Computed values

| Crystal | Symmetry | Case | Functional | Remark | Result | expt. |
|---|---|---|---|---|---|---|
| Pb2C | I-4m2 | - | r²SCAN | - | electronic density of states near the Fermi level (within about 0.2 eV) 0.484 states/eV per atom | - |
| ordered Al0.5Ga1.5O3 | Cm | - | PBEsol | - | transverse elastic wave velocity in the polycrystal 3.820 km/s; elastic Debye temperature θ_D 583.6 K | - |
| Cu2HgSiSTe2Se | Cm | - | LDA | - | computed band-gap energy 0.00 eV | - |
| Ti3C2P | P63/mmc | - | HSE06 | - | lowest ω_opt(Γ) (< 0 if imaginary) 122.8 cm^-1 | - |
| MgTiCu4 | F-43m | - | r²SCAN | - | density ρ 6.673 g/cc; avg. NN distance r_NN 2.570 Å; lattice constant a 6.874 Å; mean Ti-site bond distance (CN = 16) 2.882 Å | - |
| SrHgIn2Ge | I4mm | (110) in-plane biaxial strain of -2.4% | rev-vdW-DF2 | - | volume per atom 27.1 Å³ per atom | - |
| Al4N3P | P-43m | - | PET-OMat-S (machine-learned potential) | - | incompressibility 155 GPa | - |
| rocksalt BaO | - | (110) in-plane biaxial strain of -0.5% | HSE06 | - | density ρ 6.052 g/cc; avg. NN distance r_NN 2.751 Å; shortest O nearest-neighbour distance 2.751 Å; maximum first-shell O–neighbour separation r_max 2.766 Å; (110) out-of-plane strain 0.580 % | unstrained BaO (Fm-3m): density 5.992 g/cm³ |
| CdSnZn2Te4 | I-4 | ε_[001] = +0.75%, uniaxial | HSE06 | - | computed band-gap energy 0.93 eV | - |
| TiMoPt6 | P4/mmm | - | PBEsol | - | volume per atom 15.0 Å³ per atom | - |
| Mo3PtGeSi3 | P4mm | - | HSE06 | - | computed band-gap energy 0.00 eV | - |
| Mg2ZrTiO6 | C2/m | - | SCAN+rVV10 | doubtful: it includes the strain energy of another functional's geometry | formation energy from the elements -3.31 eV/atom | - |
| ordered Ba0.2Sr0.8O | C2/m | - | PET-OMAD-S (machine-learned potential) | - | G_VRH 50.55 GPa; E_VRH 125.8 GPa; ν_H 0.245; longitudinal acoustic velocity (polycrystalline average) 5.286 km/s; transverse elastic wave velocity in the polycrystal 3.074 km/s; elastic Debye temperature θ_D 390.2 K | - |
| ScIn2N3 | Imm2 | - | PBEsol on HSE06 bands with spin–orbit coupling | - | isotropic average of the electron mobility at T = 300 K 661.1 cm²/(V s); direction-averaged hole drift mobility at 300 K 28.41 cm²/(V s) | - |
| Rb4RuO4 | C2/m | - | r2SCAN+D3(BJ)-ATM | - | magnetic moment per atom 0.22 Bohr magnetons per atom | - |
| Y3InO | Pm-3m | - | r²SCAN | - | formation energy from the elements -1.61 eV/atom | - |
| Cd4Zn2Se3STe2 | C2 | - | PBEsol | - | formation energy from the elements -0.52 eV/atom | - |
| LiTlS | P3m1 | under +1.12% shear between [0001] and [1-100] | r2SCAN+D4 | - | lowest ω_opt(Γ) (< 0 if imaginary) 102.6 cm^-1; mean clamped-ion dielectric constant 6.225; static refractive index n(0) averaged over directions 2.495 | - |
| chalcopyrite BeGeN2 | - | - | mBJ+SOC | - | electron band mass 0.41 m₀ | - |
| Ti8Mo2NiPt | I4/mmm | +1.5% biaxial strain in the (100) plane | EAM (force field) | - | lowest ω_opt(Γ) (< 0 if imaginary) 56.03 cm^-1 | - |
| MoCo5 | P-62m | - | EAM (force field) | - | lowest ω_opt(Γ) (< 0 if imaginary) 115.5 cm^-1 | - |
| BaCaAu2Ag2 | P-3m1 | at 4 gigapascals | SevenNet-l3i5 (machine-learned potential) | - | lowest ω_opt(Γ) (< 0 if imaginary) 47.11 cm^-1 | - |
| Zr4PtCu | I422 | - | PET-OMAD-S (machine-learned potential) | - | second-order elastic constant C11 147.2 GPa; second-order elastic constant C12 122.7 GPa; second-order elastic constant C13 96.16 GPa; second-order elastic constant C33 167.6 GPa; second-order elastic constant C44 30.73 GPa | - |
| KScHf2O6 | Imm2 | - | HSE06 | - | computed minimum direct band gap 5.750 eV; directionally averaged hole effective mass (harmonic mean) 1.107 m₀ | - |
| Li2AlGaSe4 | I-4 | - | PBEsol | - | formation energy from the elements -0.97 eV/atom | - |
| CaAuO2 | C2/m | - | PET-OMAD-S (machine-learned potential) | - | incompressibility 102 GPa | - |
| Rb2BiSbO4 | C2 | +3% uniaxial deformation along [100], cell otherwise fixed | PBEsol | - | lowest ω_opt(Γ) (< 0 if imaginary) 52.67 cm^-1; mean clamped-ion dielectric constant 3.850; static refractive index n(0) averaged over directions 1.962 | - |
| RbIO3 | R3m | - | HSE06 | without LO-TO splitting | highest Γ-point phonon frequency 793 cm^-1 | - |
| ordered Hf0.5Ti0.5O2 | Pmc21 | - | HSE06 | - | computed band-gap energy 4.29 eV | Hf0.5Ti0.5O2 (orthorhombic, Pbcn): optical gap 3.42 eV (film, as deposited, indirect allowed transition, XPS Hf:Ti 0.48:0.52, optical absorption) |
| CuAuS4Cl2 | C2 | - | rVV10 | - | volume per atom 24.1 Å³ per atom | - |
| Li2TlI3 | P-4m2 | at 2 GPa | PBEsol | - | volume per atom 30.1 Å³ per atom | - |
| HfSnGe2O8 | Cmmm | - | r2SCAN+SOC | - | electron band mass 0.30 m₀ | - |